DFT results

(1 1 0) cubic MgZrCo<sub>2</sub> surface (No. 225), t<sub>film</sub> = 4.3 Å | EAM (force field) | surface energy: 1.37 J/m²
(0 1 0) monoclinic MgCdZnTe<sub>3</sub> surface (No. 8), t<sub>film</sub> = 8.9 Å | r²SCAN | surface energy: 0.30 J/m²
(1 0 0) tetragonal GdRuSi surface (No. 129), t<sub>film</sub> = 4.2 Å | MACE-MPA-0 (machine-learned potential) | surface energy: 1.43 J/m²
(11-20) rhombohedral CoRhF<sub>6</sub> surface (No. 148), t<sub>film</sub> = 5.0 Å | CHGNet 0.3.0 (machine-learned potential) | surface energy: 0.50 J/m²
BaFeRhAs2 (I-4m2), (100) surface, 7.9 Å film | r2SCAN+rVV10 | surface energy: 0.90 J/m²
(10-10) rhombohedral TaMo<sub>7</sub> surface (No. 166), t<sub>film</sub> = 6.4 Å | EAM (force field) | surface energy: 2.55 J/m²
(0001) hexagonal VCo<sub>3</sub> surface (No. 194), t<sub>film</sub> = 6.0 Å | MEAM (force field) | surface energy: 2.14 J/m²
K2TlVSe4 (I-42m), (001) surface, 15.3 Å film | GGA-PBEsol | surface energy: 0.21 J/m²
(1 0 0) orthorhombic CdHg<sub>2</sub>S<sub>3</sub> surface (No. 44), t<sub>film</sub> = 6.2 Å | GGA-PBEsol | surface energy: 0.34 J/m²
(0 1 0) orthorhombic SnZrS<sub>3</sub> surface (No. 62), t<sub>film</sub> = 7.4 Å | GGA-PBEsol | surface energy: 0.56 J/m²
(1 1 0) tetragonal Sc<sub>2</sub>Zr<sub>2</sub>Ag surface (No. 139), t<sub>film</sub> = 6.7 Å | LDA (remark: doubtful: it includes the strain energy of another functional's geometry) | surface energy: 1.41 J/m²
(1 0 0) tetragonal HfRuNiSi<sub>2</sub> surface (No. 119), t<sub>film</sub> = 5.7 Å | GGA-PBEsol | surface energy: 2.55 J/m²
(1 0 0) tetragonal MgTiIrPt surface (No. 119), t<sub>film</sub> = 10.3 Å | rMS-RPBEl (remark: doubtful: it includes the strain energy of another functional's geometry) | surface energy: 2.07 J/m²
(1 1 0) tetragonal MgMnAu<sub>2</sub> surface (No. 123), t<sub>film</sub> = 11.3 Å | HSE (remark: doubtful: it includes the strain energy of another functional's geometry) | surface energy: 0.91 J/m²
(10-11) rhombohedral Au<sub>2</sub>AgSn<sub>4</sub> surface (No. 166), t<sub>film</sub> = 3.9 Å | LDA (remark: doubtful: it includes the strain energy of another functional's geometry) | surface energy: 0.64 J/m²
(10-10) trigonal Mn<sub>2</sub>AlO<sub>6</sub> surface (No. 162), t<sub>film</sub> = 16.3 Å | GGA-PBEsol | surface energy: 1.91 J/m²
Ca2BiS (R-3m), (11-20) surface, 4.0 Å film | optPBE-vdW (remark: doubtful: it includes the strain energy of another functional's geometry) | surface energy: 0.69 J/m²
(1 0 0) gamma-TeO<sub>2</sub> surface (No. 19), t<sub>film</sub> = 10.7 Å | HSE | surface energy: 0.55 J/m²
(1 0 0) tetragonal Sr<sub>4</sub>CaS<sub>5</sub> surface (No. 139), t<sub>film</sub> = 8.4 Å | PET-OMAD-S (machine-learned potential) | surface energy: 0.86 J/m²
(1 1 0) tetragonal Ta<sub>2</sub>Mo surface (No. 139), t<sub>film</sub> = 11.3 Å | rMS-RPBEl (remark: doubtful: it includes the strain energy of another functional's geometry) | surface energy: 2.65 J/m²
(0001) hexagonal MnFe<sub>3</sub> surface (No. 194), t<sub>film</sub> = 7.8 Å | SevenNet-0 (machine-learned potential) | surface energy: 1.40 J/m²
(1 0 0) tetragonal BaZrN<sub>2</sub> surface (No. 129), t<sub>film</sub> = 8.3 Å | LDA (remark: doubtful: it includes the strain energy of another functional's geometry) | surface energy: 1.10 J/m²
(1 0 0) tetragonal V<sub>2</sub>RhGa surface (No. 139), t<sub>film</sub> = 10.3 Å | rev-vdW-DF2 (remark: doubtful: it includes the strain energy of another functional's geometry) | surface energy: 2.42 J/m²
(10-10) trigonal ZrMoN<sub>2</sub> surface (No. 157), t<sub>film</sub> = 15.1 Å | GGA-PBEsol | surface energy: 3.25 J/m²
(0 1 0) monoclinic Pb<sub>2</sub>HgS<sub>2</sub>I<sub>2</sub> surface (No. 12), t<sub>film</sub> = 6.6 Å | HISS (remark: doubtful: it includes the strain energy of another functional's geometry) | surface energy: 0.26 J/m²
(1 0 0) D022 MoNi<sub>3</sub> surface (No. 139), t<sub>film</sub> = 7.1 Å | r²SCAN | surface energy: 2.78 J/m²
(0 0 1) tetragonal Mg<sub>8</sub>Ga surface (No. 139), t<sub>film</sub> = 8.8 Å | GGA-PBEsol | surface energy: 0.78 J/m²
(1 0 0) tetragonal CaRh<sub>2</sub>Si<sub>2</sub> surface (No. 139), t<sub>film</sub> = 4.0 Å | SCAN+rVV10 (remark: doubtful: it includes the strain energy of another functional's geometry) | surface energy: 1.96 J/m²
(0 1 0) monoclinic Fr<sub>2</sub>Na<sub>3</sub>Br<sub>5</sub> surface (No. 12), t<sub>film</sub> = 7.0 Å | GGA-PBEsol (remark: doubtful: the cell may not be fully relaxed) | surface energy: 0.22 J/m²
(11-20) rhombohedral CsLaTe<sub>2</sub> surface (No. 166), t<sub>film</sub> = 14.1 Å | HSE | surface energy: 0.40 J/m²
(1 1 0) monoclinic Sr<sub>3</sub>Zn<sub>2</sub>Sn<sub>4</sub> surface (No. 12), t<sub>film</sub> = 8.7 Å | PET-MAD-S 1.6 (machine-learned potential) | surface energy: 0.64 J/m²
LaYPS (R3m), (11-20) surface, 8.1 Å film | r²SCAN | surface energy: 1.31 J/m²